First-principles data

Compound  Space group  Method  Length of lattice vector a [Å]  Cell parameter along the b axis [Å]  c-axis lattice parameter [Å]  Density [g/cm3]  Mean nearest-neighbor separation [Å]
Ta<sub>2</sub>NbAsP<sub>2</sub>  Amm2  r²SCAN  3.358  10.07  5.811  9.996  2.552